Calculated properties

Within MACE-MPA-0 (machine-learned potential), rhombohedral ordered Si0.5Sn0.5 (space group R-3m, #166) (+0.5% uniaxial strain along [0001]) is found to have a volume of 27.1 Å³ per atom.

tetragonal ordered Nb0.75Ta0.25Mo (space group P4/mmm, #123) was studied in HISS, where its volume equals 16.4 Å³ per atom.